Formula  Symmetry  System  Method  Remark  Result
In₂Al₂P₃Sb  Cm  lattice fixed to that of Ga₂Al₂P₃Sb  r²SCANh  -  calculated direct band gap 1.292 eV
Zr₂Se₃  R3̄  -  DFT (r2SCAN)  doubtful  c lattice constant 19.21 angstrom
CuZnHgBS₄  I4̄  lattice fixed to that of CuZnHgBSe₄  PBE0  -  calculated energy band gap 2.02 eV
HgCd₂Te₃  Imm2  -  DFT-PBEsol  doubtful: the gap is so narrow that the bands may be crossed or inverted  calculated direct band gap 0.136 eV
LiTiPb₂O₆  R3  -3% strain applied along the [11̄00] axis  DFT-PBEsol  -  average volume per atom 12.4 A^3/atom
K₂HgTiSe₄  I4̄2m  -  DFT-PBEsol  -  bulk modulus 26 GPa
BaCaAg₂As₂  P3̄m1  -0.75% strain applied along the [112̄0] axis  DFT (r2SCAN)  -  calculated direct band gap 0.234 eV
Hf₂Si₃N₅  I4/mmm  -  DFT (r2SCAN)  -  calculated energy band gap 0.00 eV
Pt₂Al  Pnma  (010) in-plane biaxial strain of +2.4%  EAM (force field)  doubtful: it relaxed to a cell whose proportions differ from the given one's by over 8%  average volume per atom 15.3 A^3/atom
Sc2PAs  P63/mmc  -  SCAN  -  heat of formation -1.58 eV per atom
CrFe₂Al  P4/mmm  -  DFT (r2SCAN)  -  calculated density 7.201 g/cm^3; average nearest-neighbor distance ⟨dNN⟩ 2.412 angstrom; lattice parameter along the a axis 2.775 angstrom; c lattice constant 5.711 angstrom; ⟨dNN⟩ (Cr site, 8-fold coordination) 2.397 angstrom
Sr₃CdV₄O₁₂  P4/mmm  -  PBE+U  -  max. atomic spin moment ms 0.960 μ_B
BaCaAu₂As₂  P3̄m1  -  DFT (LDA)  doubtful: it includes the strain energy of another functional's geometry  heat of formation -0.92 eV per atom
W₂TiSiC₄  P3m1  -  PET-MAD-S 1.6 (machine-learned potential)  without LO-TO splitting  highest optical phonon frequency at Γ 767 cm^-1
PbMg₂S₃  P3m1  -  DFT-PBEsol  -  heat of formation -1.02 eV per atom
LiAlZr₂O₆  Pmm2  -  HSE06@PBE  -  calculated energy band gap 3.89 eV